Computed values

formula  space group  system  theory  E_f [eV atom⁻¹]  experimental value
Li4Mn3Cl10  C2/m  -  r2SCAN+U+rVV10  -1.83  -
La3AsS6  No. 36  -  DFT-r2SCAN  -1.90  -
Sr4PbAs4  No. 218  -  r2SCAN+rVV10  -1.08  -
TmZrNi8As4  No. 65  -  DFT-r2SCAN  -0.62  -
Ag8Cd3Zn12Ga8SnS32  No. 1  -  r2SCANh  -0.79  -
calcium carbonate  No. 150  -  DFT-r2SCAN  -2.42  CaCO3 (calcite, R-3c): formation enthalpy = -1206.9 kJ/mol
Sr2YO3  No. 71  -  DFT-r2SCAN  -2.96  -
Ge4SbSe5  No. 71  -  r2SCAN+rVV10  -0.10  -
SrCd2P2  No. 164  -  r2SCAN+rVV10  -0.75  -
CaRh6As4  No. 187  -  DFT-r2SCAN  -0.71  -
Mg2ZrSn  P4/nmm  -  DFT-r2SCAN  -0.11  -
NdLuO3  No. 62  -  r2SCAN+rVV10  -3.80  -
InSb2Te4  R-3m  -  vdW-DF3-opt2  -0.15  -
TlCu7In8S16  No. 1  spin polarisation off  r2SCANh  -0.64  -
Sc2BiSe  No. 166  -  DFT-r2SCAN  -1.29  -
half-Heusler LiMgBi  -  -  r2SCAN+rVV10  -0.53  -